First-principles data

r2SCAN gives Yb5Cu2Cd (I4/mcm) a lattice parameter a of 7.687 angstrom and a c-axis lattice parameter of 13.98 angstrom.
r2SCAN predicts that P_S (site 3 of 3) in Cd1 S1 (R3m, no. 160) (on 1 of 12 sublattice sites) has a lattice parameter a of 4.143 angstrom, a c-axis lattice parameter of 30.77 angstrom, an avg. dopant–NN distance (4 neighbors) of 2.525 angstrom and a lattice volume change on a per-atom basis of 0.076 %.
r2SCAN predicts that Cd_Na in Cs2 F6 Ga1 Na1 (R-3m, no. 166) (on 1 of 4 sublattice sites) has a lattice parameter a of 6.271 angstrom, a c-axis lattice parameter of 30.67 angstrom, an avg. dopant–NN distance (6 neighbors) of 2.464 angstrom and a lattice volume change on a per-atom basis of 3.123 %.
r2SCAN gives Hf2ZnC (R-3m) a lattice parameter a of 3.262 angstrom, a c-axis lattice parameter of 20.83 angstrom, a D_calc of 11.27 g/cm³, a ⟨dNN⟩ of 2.427 angstrom and a minimum atomic pair distance r_min of 2.269 angstrom.
r2SCAN gives Ru substituting for Ir in Zr5Ir3 (P63/mcm) (1 in 12) a lattice parameter a of 8.027 angstrom, a c-axis lattice parameter of 5.539 angstrom, an avg. dopant–NN distance (11 neighbors) of 2.925 angstrom and a lattice volume change on a per-atom basis of -0.053 %.
r2SCAN gives Ti substituting for Sc (6-fold site) in Sc5InAl2 (I4/mcm) (1 in 20) a lattice parameter a of 7.617 angstrom, a c-axis lattice parameter of 12.05 angstrom, an avg. dopant–NN distance (6 neighbors) of 2.893 angstrom and a lattice volume change on a per-atom basis of -1.400 %.
PBEsol predicts that Si substituting for Bi (site 3 of 4) in Bi4Ta2O11 (P-1) (1 in 8) has a lattice parameter a of 6.574 angstrom, a b-axis length of 7.590 angstrom, a c-axis lattice parameter of 10.04 angstrom and a lattice volume change on a per-atom basis of -0.207 %.
r2SCAN predicts that Mn (I-43m, no. 217) (remark: doubtful) has a lattice parameter a of 9.402 angstrom. As measured, it has a = 8.913 Å (α, 298 K, average of several determinations).
r2SCAN gives Hf_In in A15 Nb3In (on 1 of 8 sublattice sites) a lattice parameter a of 5.310 angstrom, an avg. dopant–NN distance (12 neighbors) of 2.969 angstrom and a lattice volume change on a per-atom basis of 0.190 %.
PBEsol predicts that Cr1 Fe2 Rh1 (I4/mmm, no. 139) (remark: doubtful) has a lattice parameter a of 3.607 angstrom, a c-axis lattice parameter of 7.261 angstrom, a D_calc of 9.374 g/cm³, a ⟨dNN⟩ of 2.550 angstrom and a minimum atomic pair distance r_min of 2.550 angstrom.
r2SCAN gives Al substituting for Cu in L12 AuCu3 (Pm-3m) (1 in 24) a lattice parameter a of 3.742 angstrom, an avg. dopant–NN distance (12 neighbors) of 2.656 angstrom and a lattice volume change on a per-atom basis of 0.451 %.
r2SCAN predicts that Cu6 O8 Y1 (Fm-3m, no. 225) has a lattice parameter a of 9.208 angstrom.